Simulation summary

| formula | symmetry | theory | result |
|---|---|---|---|
| orthorhombic potassium lutetium tetrafluoride | Cmcm | r2SCAN | calculated minimum direct energy gap 6.21 eV |
| KH$_4$ClF$_4$ | No. 88 | HSE06 | calculated minimum direct energy gap 7.64 eV |
| SiTeS | No. 9 | HSE06 | calculated minimum direct energy gap 2.84 eV |
| ZrOSCl$_6$ | No. 2 | HSE06 | calculated minimum direct energy gap 4.56 eV |
| CsGeSiH | No. 156 | HSE06 | calculated minimum direct energy gap 1.92 eV |
| scandium indium chloride ScIn$_3$Cl$_6$ | No. 14 | HSE06 | calculated minimum direct energy gap 3.25 eV |
| Cs$_2$Sr(N$_3$)$_4$ | No. 63 | HSE06 | calculated minimum direct energy gap 5.23 eV |
| barium magnesium cadmium telluride Ba$_2$MgCdTe$_4$ | No. 26 | HSE06 | calculated minimum direct energy gap 2.03 eV |
| Al$_6$B$_{19}$O$_{30}$N$_5$ | No. 8 | HSE06 | calculated minimum direct energy gap 9.06 eV |
| RbVTeO6 | Ima2 | HSE06 | calculated minimum direct energy gap 3.54 eV; calculated electronic band gap E$_g$ with SOC included 3.46 eV |
| K$_2$PoF$_6$ | No. 162 | HSE06 | calculated minimum direct energy gap 6.37 eV |
| In$_3$IBr$_2$ | No. 63 | HSE06 | calculated minimum direct energy gap 1.70 eV |